compound, space group, method, remark, magnetic moment [μB/atom]
Li1 O3 Tl1 Zn1, C2221, r2SCAN+rVV10, -, 0.00
Fe4 Ga1, I4/m, r²SCAN, -, 2.08
Ni2 Pt7, Immm, r²SCAN, -, 0.52
F4 O1 Zn3, P-4m2, r2SCAN+rVV10, -, 0.00
O5 Sr3 V1, P4212, r²SCAN, the magnetic order is undecided, 0.11
Li2SiTeS2, Cmc21, HSE06+D3, -, 0.00
Cd6 Cu12 Ge5 Te24 Th1, C2, HSEsol, -, 0.00
As1 Au1 B1 Ge30 Ni25 Pd5 Rh1, Pm, r²SCAN, -, 0.00
MoZn, Cmme, PBEsol, -, 0.00
Al1 Cu1 Li1, Imma, r²SCAN, -, 0.00
Al1 Be2 Cu1 Hg1 Te5, C222, SCAN, -, 0.00
Na3 Nb4 O12 Sr1, P42mc, r²SCAN, -, 0.00